Simulation summary

Task: estimate the harmonic transition-state theory on RPBE//rev-vdW-DF2 result for the reaction AlH2F* → AlH2* + F* on Mo(110).
Answer: log10 of the forward rate constant in s⁻¹ (200 °C) 0.0, log10 of the forward rate constant in s⁻¹ (300 °C) 2.2, log10 of the forward rate constant in s⁻¹ (400 °C) 3.8, log10 of the backward rate constant in s⁻¹ (300 °C, per site at unit coverages) 10.2 and log10 of the reaction probability per collision from the gas (300 °C) 0.0

Task: estimate the harmonic transition-state theory on optB88-vdW//rev-vdW-DF2 result for CH<sub>3</sub>CHC(O)CHCHCHCH* + O* -> CH<sub>2</sub>CHC(O)CHCHCHCH* + OH* on Ni (111) (remark: the same calculation in rev-vdW-DF2 missed its lab check on barriers; close to its periodic image, so may depend on the cell's size).
Answer: log10 of the forward rate constant in s⁻¹ (200 °C, per site at unit coverages) 1.8, log10 of the forward rate constant in s⁻¹ (300 °C, per site at unit coverages) 3.7, log10 of the forward rate constant in s⁻¹ (400 °C, per site at unit coverages) 5.1 and log10 of the backward rate constant in s⁻¹ (300 °C, per site at unit coverages) 3.6

Q: What does harmonic transition-state theory on r²SCAN+rVV10//rev-vdW-DF2 give for dissociation of adsorbed SiH<sub>2</sub>F<sub>2</sub> into SiHF<sub>2</sub>* and H* on Si-terminated Mo<sub>3</sub>Si(110) (remark: the same calculation in rev-vdW-DF2 missed its lab check on barriers; no saddle was found on the path)?
A: The log10 of the forward rate constant in s⁻¹ (200 °C) is 8.6, the log10 of the forward rate constant in s⁻¹ (300 °C) is 9.5, the log10 of the forward rate constant in s⁻¹ (400 °C) is 10.1 and the log10 of the reaction probability per collision from the gas (300 °C) is 0.0.

Q: What does harmonic transition-state theory on rev-vdW-DF2 give for CH<sub>2</sub>CHCCH* + O* -> CHCHCCH* + OH* on Ir (211) (remark: this method missed its lab check on barriers)?
A: The log10 of the forward rate constant in s⁻¹ (200 °C, per site at unit coverages) is -1.9, the log10 of the forward rate constant in s⁻¹ (300 °C, per site at unit coverages) is 0.8, the log10 of the forward rate constant in s⁻¹ (400 °C, per site at unit coverages) is 2.6 and the log10 of the backward rate constant in s⁻¹ (300 °C, per site at unit coverages) is 1.4.

Q: What does harmonic transition-state theory on rev-vdW-DF2 give for CH<sub>3</sub>CH<sub>2</sub>OH(ad) → CH<sub>3</sub>CHOH(ad) + H(ad) on EtCp/Ru(0001) (EtCp precoverage 1.9 × 10¹⁴ cm⁻²) (in-plane cell area 1.59 nm²) (remark: this method missed its lab check on clean surfaces' barriers)?
A: The log10 of the forward rate constant in s⁻¹ (200 °C) is 3.8, the log10 of the forward rate constant in s⁻¹ (300 °C) is 5.4, the log10 of the forward rate constant in s⁻¹ (400 °C) is 6.5, the log10 of the backward rate constant in s⁻¹ (300 °C, per site at unit coverages) is 2.8 and the log10 of the reaction probability per collision from the gas (300 °C, if the layer doesn't block it) is -6.0.

Task: estimate the harmonic transition-state theory on RPBE//rev-vdW-DF2 result for RhI<sub>3</sub>* → RhI<sub>2</sub>* + I* on Al/Rh-terminated RhAl(110).
Answer: log10 of the forward rate constant in s⁻¹ (200 °C) 11.6, log10 of the forward rate constant in s⁻¹ (300 °C) 11.7, log10 of the forward rate constant in s⁻¹ (400 °C) 11.8, log10 of the backward rate constant in s⁻¹ (300 °C, per site at unit coverages) 8.7 and log10 of the reaction probability per collision from the gas (300 °C) 0.0

Task: estimate the harmonic transition-state theory on r²SCAN+rVV10//rev-vdW-DF2 result for the reaction cyclo[CH(SiH2)CHCHCHCH]* → cyclo[CH(SiH)CHCHCHCH]* + H* on Si-terminated hexagonal MoSi2(10-11) (remark: the same calculation in rev-vdW-DF2 missed its lab check on barriers).
Answer: log10 of the forward rate constant in s⁻¹ (200 °C) 13.0, log10 of the forward rate constant in s⁻¹ (300 °C) 13.1, log10 of the forward rate constant in s⁻¹ (400 °C) 13.1 and log10 of the backward rate constant in s⁻¹ (300 °C, per site at unit coverages) 7.2

Task: estimate the harmonic transition-state theory on RPBE//rev-vdW-DF2 result for the reaction Al(CH3CH(CH2)CH3)(EtCp)* → Al(EtCp)* + CH3CH(CH2)CH3* on Al/Co-terminated CoAl(110) (remark: the program warned about an electronic state).
Answer: log10 of the forward rate constant in s⁻¹ (200 °C) -1.0, log10 of the forward rate constant in s⁻¹ (300 °C) 1.3 and log10 of the forward rate constant in s⁻¹ (400 °C) 2.9